First-principles data

With r2SCAN, we obtain for GaTa₃N₄ (space group Pm3̄m) a volume of 11 Å³/atom. With r2SCAN, we obtain for a MnCo₃Ge₂(112̄0) slab (space group P3̄m1) a surface energy of 1.7 J/m2. Calculations on Ag₂ZnGeSe₂S₂ (space group Pmn2₁) with r2SCAN yield a formation energy of -0.4 eV/atom. With r2SCAN, quasi-harmonic to first order, we obtain for Cd₃BeSe₄ (space group I4̄2m) a mean linear thermal expansion at 300 K by r2SCAN of 6.7 10⁻⁶/K, a mean linear thermal expansion from 300 to 1000 K by r2SCAN of 7.4 10⁻⁶/K, a mean Grüneisen parameter at 300 K by r2SCAN of 0.75 and a thermal pressure coefficient at 300 K by r2SCAN of 1.14 MPa/K. Calculations on Gd₃Al₅O₁₂ garnet with Meep, on r2SCAN with the gap of HSE06 yield a wire-grid extinction ratio at 193 nm of 2.2 dB and a wire-grid transmittance at 193 nm of 85 %. With HSE06+D3, we obtain for tetradymite-type Sb₂Te₂Se (temperature: 300) (remark: k-mesh untested) a lattice thermal conductivity in its best direction at 300 K by the Boltzmann equation in HSE06 of 3.19 W/(m K), a mean lattice thermal conductivity with one isotope of each element at 300 K by the Boltzmann equation in HSE06 of 2.37 W/(m K), a lattice thermal conductivity along a at 300 K by the Boltzmann equation in HSE06 of 3.19 W/(m K), a lattice thermal conductivity along b at 300 K by the Boltzmann equation in HSE06 of 3.19 W/(m K) and a lattice thermal conductivity along c at 300 K by the Boltzmann equation in HSE06 of 0.70 W/(m K). Calculations on Ba₃Sb₂P (space group P6̄2m) (temperature: 600, carriers: electrons, doping: 19) with AMSET, without screening, in r2SCAN with spin-orbit coupling yield a mobility of electrons at 600 K by AMSET of 39 cm²/(V s), a Seebeck coefficient with 10¹⁹ electrons per cm³ at 600 K by AMSET of -353 μV/K and a peak power factor with electrons at 600 K by AMSET of 17.4 μW/(cm K²). With HSE06, we obtain for Y₆WO₁₂ (space group R3̄) a calculated least direct gap of 4.63 eV and a calculated band gap with spin-orbit coupling of 4.47 eV. Calculations on Ac₅Rh₂O₁₂ (space group C2/m) with r2SCAN yield a shear modulus of 51 GPa and a Young's modulus of 135 GPa. Calculations on BaZnOTe (space group P6₃mc) (compare: mixture) with RPBE yield a volume in RPBE of 27.67 Å³ per atom and a formation energy in RPBE of -1.595 eV per atom. Calculations on Sc₄P₃S (space group Cmmm) with r2SCAN yield a resistivity at 300 K of a square wire 8 nm wide in r2SCAN, with any correction for spin-orbit coupling of 29.0 μΩ cm, a Drude lifetime of the electrons at 300 K in r2SCAN, with any correction for spin-orbit coupling of 21.3 fs, a phonon-limited resistivity at 77 K by Ziman's formula in r2SCAN, with any correction for spin-orbit coupling of 1.04 μΩ cm, a plasma energy in r2SCAN, with any correction for spin-orbit coupling of 4.10 eV, a rise of the phonon-limited resistivity with temperature at 300 K in r2SCAN, with any correction for spin-orbit coupling of 0.413 % per K and a ratio of the highest to the lowest resistivity by direction in r2SCAN, with any correction for spin-orbit coupling of 1.02. Calculations on La₃SnO (space group Pm3̄m) with r2SCAN yield a density of 7.07 g/cm³, an energy above competing phases of -1 meV/atom, a cohesive energy of 5.26 eV/atom and a states at Fermi level of 0.91 per eV per atom. Calculations on a Co₂Si₃(101̄0) slab (space group P6₃/mmc) (no spin) with r2SCAN yield a work function of 4.9 eV. With PBEsol, we obtain for Sc₅AsSe₅ (space group C2/m) a resistivity at 300 K of 26 μΩ cm. Calculations on LaRh₂GeP (space group P4/nmm) with r2SCAN yield a shear modulus of 58 GPa and a Young's modulus of 155 GPa. With r2SCAN+rVV10, we obtain for Sr₂Au₃As (space group Fmmm) a formation energy of -0.9 eV/atom.